Compound	Space group	System	Method	Result
Ba$_{2}$SSe	P4/mmm, #123	in the unit cell of Sr$_{2}$SSe	DFT-HSE06	calculated band gap E$_{g}$ 2.55 eV
InGa$_{3}$As$_{4}$	P$\bar{4}$m2, #115	-	DFT-PBEsol	lowest zone-center optical phonon frequency (negative if imaginary) 50.93 cm^-1; directionally averaged lattice thermal conductivity κ$_{L}$ at 300 K 18.29 W/m-K; κ$_{lat}$ ⊥ c at 300 K 19.73 W/m-K; lattice thermal conductivity in the c direction at 300 K 15.40 W/m-K; average lattice thermal conductivity of the isotopically pure crystal at 300 K 18.45 W/m-K